DFT results

With LAK on r2SCAN geometries, we obtain for an In atom (bonded to 5 O; 3.49 Å from the defect) at interstitial H (charge -1; as H on metal; nearest metals Zn at 1.7 Å, Zn at 1.7 Å, Ga at 2.8 Å, Zn at 3.4 Å and Ga at 3.5 Å) in InGaZnO<sub>4</sub> (amorphous) (remark: such values missed their lab check, which had only other elements; a learned potential made the glass; usually not the lowest form at this charge; includes a lasting rearrangement of the glass) a C_Q(¹¹⁵In) of 266 MHz.